{"compound": "palladinite (PdO)", "system": "(201) surface", "method": "r2SCAN", "surface formation energy [J/m²]": 1.35}